With SevenNet-0 (machine-learned potential), we obtain for GeSn2 (P3m1) a volume of 32 Å³ per atom.
Calculations on CoPtF6 (R-3) (under biaxial strain of +1.6% in the (10-10) plane) with DFT-HSE06 yield a lowest optical phonon at the zone centre (negative if imaginary) of 115.8 cm⁻¹.
Calculations on zinc-blende InSb (F-43m) (+3% biaxial strain in the (001) plane) with PET-OMAD-S+D3(BJ) (machine-learned potential) yield a mean lattice thermal conductivity at 300 K of 10.22 W/(m K), a lattice thermal conductivity across the c axis at 300 K of 10.41 W/(m K), a lattice thermal conductivity along the c axis at 300 K of 9.821 W/(m K) and a mean lattice thermal conductivity at 300 K with a single isotope of each element of 10.27 W/(m K). Experiment gives InSb (F-43m) a thermal conductivity of 18 W/(m K) (1e+17 carriers per cm³, 273 K, n-type). Experiment gives unstrained InSb (F-43m) a thermal conductivity of 0.18 W/(cm K) (300 K). Experiment gives unstrained InSb (sphalerite, F-43m) a thermal conductivity of 16 W/(m K) (300 K).
Calculations on TiAg5 (P-62m) with DFT-HSE06 yield a formation energy of 0.1 eV per atom.
With HISS, we obtain for Hf3Ti2In (Cmmm) a density of states within about 0.2 eV of the Fermi level of 0.736 states/eV per atom.
With DFT-r2SCAN, we obtain for Sc3Co2Ni (P4/mmm) a theoretical band gap of 0.0 eV.
Calculations on ZrTaFe2 (P4/mmm) with SevenNet-0 (machine-learned potential) yield a volume of 15 Å³ per atom.
With r2SCAN+SOC, we obtain for ordered Ba0.5Sr0.5IrGe3 (Amm2) a theoretical band gap of 0.0 eV.
With DFT-PBEsol, we obtain for Cd5MgS4Se2 (Pmm2) (remark: doubtful) a static dielectric constant of 10.
With optB88-vdW+U+SOC, we obtain for Nd2AuZnSi2 (P-6m2) (at 6 GPa) a density of states within about 0.2 eV of the Fermi level of 0.623 states/eV per atom, a largest spin moment on one atom of 2.895 μB and a largest orbital moment on one atom, in size of 1.359 μB.
Calculations on EuIrCuZn (R3m) with DFT-r2SCAN yield a bulk modulus of 72 GPa.
Calculations on Cu3AsTe4 (P-43m) (at 0.5 GPa) with DFT-HSE06 yield a theoretical band gap of 0.0 eV.
Calculations on AgAu2TeSe3I (Cm) with DFT-PBEsol (remark: without LO-TO splitting) yield a highest zone-center phonon frequency of 213 cm⁻¹.
Calculations on CaZnSi2N4 (I-4) with DFT-PBEsol (remark: without LO-TO splitting) yield a highest zone-center phonon frequency of 889 cm⁻¹.
Calculations on zinc-blende InN (under biaxial strain of -1.6% in the (001) plane) with SCAN0 yield a theoretical band gap of 1.4 eV. As measured, unstrained InN (zincblende, F-43m) has a band gap of 0.61 eV (direct).
With MS-B86bl, we obtain for Cu3Ag3O2 (P1) a density of states within about 0.4 eV of the Fermi level of 0.290 states/eV per atom.